Simulation summary

Compound; Space group; Case; Theory; WF [eV]
BaMgAg2In; I-4m2; (100) surface, 6.8 Å film; PBEsol; 3.27
(101̄0)-oriented trigonal RhGe₄ surface; P3₁21; 3.6 Å film; r2SCAN; 4.74
(101̄0)-oriented trigonal GaIr₃Sc₂ surface; P3̄m1; 11.5 Å film; HSE06; 3.89
(110)-oriented cubic CrNb₃ surface; Fm3̄m; 6.7 Å film; HSE06; 4.65
(010)-oriented orthorhombic RhTaGe surface; Pnma; 3.8 Å film; rev-vdW-DF2; 4.68
(100)-oriented orthorhombic Rh₂Si surface; Pnma; 5.4 Å film; r²SCAN+rVV10; 4.47
(001)-oriented monoclinic Pt₄Co₂Fe₃ surface; C2/m; 15.0 Å film; BLYP; 3.72
(0001)-oriented rhombohedral Al₂Nb₂Ti₃ surface; R3̄m; 13.3 Å film; PBEsol; 3.24